{"compound": "Pt2Si", "space_group": "I4/mmm", "system": "in shear on (011) along [11-1], other stresses relaxed", "method": "r2SCAN meta-GGA", "remark": "this method missed its lab check", "ideal-strength-to-shear-modulus ratio": 0.052}